{"compound": "Nb3SnSe6S2", "system": "sheet", "method": "GFN1-xTB (tight binding)", "remark": "doubtful: the cell and its end members may not have kept one structure", "mixing energy relative to isostructural Nb3SnS8 and Nb3SnSe8 sheets [meV atom⁻¹]": 12.28}